{"formula": "half-Heusler TiPtSn", "case": "Ta substituting for Ti, substituted fraction x = 1/8", "xc": "PET-OMat-S+D3(BJ) (machine-learned potential)", "ΔE_sub [eV]": 1.2}
{"formula": "CsHSO4", "sg": "P21/c", "case": "P substituting for O (site 3 of 4), 1 in 16", "xc": "PBE", "ΔE_sub [eV]": 4.9}
{"formula": "L12 Au3Cu", "case": "Zn substituting for Cu, substituted fraction x = 1/8", "xc": "MACE-MPA-0 (machine-learned potential)", "ΔE_sub [eV]": -0.4}
{"formula": "HfO2", "sg": "P-3m1", "case": "Se substituting for O, 1 in 18", "xc": "r²SCAN+rVV10", "remark": "doubtful: it includes the strain energy of another functional's geometry", "ΔE_sub [eV]": 3.7}